* tetragonal MgHg2Zn2Te5 (I-4m2, tetragonal), (100) face, film thickness 6.7 Å: DFT-HSE06 surface formation energy 0.24 J/m²
* tetragonal Pd5Zn2Al (I4/mmm, tetragonal), (100) face, film thickness 6.0 Å: DFT-PBEsol surface formation energy 1.69 J/m²
* rhombohedral Ba2AgCu (R3m, rhombohedral), (11-20) face, film thickness 4.6 Å: AM05 surface formation energy 0.67 J/m²
* tetragonal BaAuNiSn2 (P4/nmm, tetragonal), (100) face, film thickness 9.4 Å: DFT-r2SCAN surface formation energy 0.75 J/m²
* tetragonal SnHg3S4 (I-42m, tetragonal), (100) face, film thickness 6.0 Å: DFT-HSE06 (remark: doubtful: it includes the strain energy of another functional's geometry) surface formation energy 0.11 J/m²
* tetragonal PbSn4SeTe4 (I4/mmm, tetragonal), (100) face, film thickness 8.8 Å: SevenNet-0 (machine-learned potential) surface formation energy 0.18 J/m²
* tetragonal MgNi2P2 (I4/mmm, tetragonal), (100) face, film thickness 7.6 Å: DFT-PBEsol surface formation energy 1.23 J/m²
* trigonal Ga2BP3 (P3m1, trigonal), (11-20) face, film thickness 3.6 Å: TM (remark: doubtful: it includes the strain energy of another functional's geometry) surface formation energy 0.56 J/m²
* hexagonal Ti4Ir3 (P63/m, hexagonal), (0001) face, film thickness 11.0 Å: HSE12s (remark: doubtful: it includes the strain energy of another functional's geometry) surface formation energy 2.53 J/m²
* orthorhombic Rb3Li2I5 (Immm, orthorhombic), (010) face, film thickness 6.1 Å: PET-OMAD-S (machine-learned potential) surface formation energy 0.09 J/m²
* 3R-ScAgO2, (11-20) face, film thickness 4.8 Å: r2SCAN+D3(BJ) surface formation energy 1.48 J/m²
* CoSb2-type rhodium diphosphide, (100) face, film thickness 5.3 Å: DFT-HSE06 (remark: doubtful: it includes the strain energy of another functional's geometry) surface formation energy 1.36 J/m²
* rhombohedral YAgOSe (R-3m, rhombohedral), (11-20) face, film thickness 7.9 Å: HISS (remark: doubtful: it includes the strain energy of another functional's geometry) surface formation energy 0.54 J/m²
* monoclinic BaCaFeN2 (C2/m, monoclinic), (010) face, film thickness 9.9 Å: DFT-PBEsol (remark: not the ground state) surface formation energy 0.69 J/m²
* rhombohedral Fe2Co3 (R-3m, rhombohedral), (0001) face, film thickness 12.1 Å: SevenNet-l3i5 (machine-learned potential) surface formation energy 2.51 J/m²
* CaNiSi2 (P63/mmc), (11-20) surface, 9.6 Å film: DFT (LDA) (remark: doubtful: it includes the strain energy of another functional's geometry) surface formation energy 1.36 J/m²
* orthorhombic ZrAu3 (Pmmn, orthorhombic), (100) face, film thickness 4.8 Å: HISS+SOC (remark: doubtful: it includes the strain energy of another functional's geometry) surface formation energy 1.28 J/m²
* orthorhombic Cs2PdTe2 (Immm, orthorhombic), (100) face, film thickness 8.1 Å: DFT-PBEsol surface formation energy 0.48 J/m²
* tetragonal NbVRu2 (P4/mmm, tetragonal), (110) face, film thickness 4.1 Å: DFT-r2SCAN surface formation energy 2.75 J/m²
* trigonal Cu4Zn3Al2 (P-3m1, trigonal), (10-10) face, film thickness 3.6 Å: DFT-PBEsol surface formation energy 1.52 J/m²
* rhombohedral FeCu2Al4 (R-3m, rhombohedral), (0001) face, film thickness 19.7 Å: DFT-PBEsol surface formation energy 1.60 J/m²
* tetragonal Y4SiSe3 (I4/mmm, tetragonal), (100) face, film thickness 5.7 Å: DFT-HSE06 (remark: doubtful: it includes the strain energy of another functional's geometry) surface formation energy 0.63 J/m²
* orthorhombic TiMoAl2 (Imm2, orthorhombic), (010) face, film thickness 8.4 Å: optB88-vdW (remark: doubtful: it includes the strain energy of another functional's geometry) surface formation energy 1.89 J/m²
* tetragonal TiPd (P4/mmm, tetragonal), (110) face, film thickness 3.9 Å: DFT-PBEsol surface formation energy 2.09 J/m²
* FrNa2Bi (Pmmn), (100) surface, 8.2 Å film: r2SCAN+D3(BJ)-ATM+SOC surface formation energy 0.39 J/m²
* beta-diuranium trinitride, (10-11) face, film thickness 8.3 Å: DFT-PBEsol surface formation energy 1.43 J/m²
* orthorhombic Y2Ni2Ga (Immm, orthorhombic), (010) face, film thickness 10.6 Å: DFT-r2SCAN surface formation energy 1.41 J/m²
* Ir4Pt5 (I4/mmm), (100) surface, 4.1 Å film: PET-OMat-S (machine-learned potential) surface formation energy 2.13 J/m²
* rhombohedral Cd3Zn2S2Te3 (R3m, rhombohedral), (11-20) face, film thickness 8.5 Å: DFT-r2SCAN surface formation energy 0.18 J/m²
* orthorhombic Ni2SnSb (Pmmn, orthorhombic), (100) face, film thickness 11.9 Å: HISS+SOC (remark: doubtful: it includes the strain energy of another functional's geometry) surface formation energy 1.35 J/m²
* In2GaAs3 (Cmc21), (100) surface, 12.3 Å film: DFT-r2SCAN surface formation energy 0.52 J/m²
* rhombohedral Ti2Ru3Sb2 (R3m, rhombohedral), (11-20) face, film thickness 4.4 Å: SevenNet-0 (machine-learned potential) surface formation energy 1.02 J/m²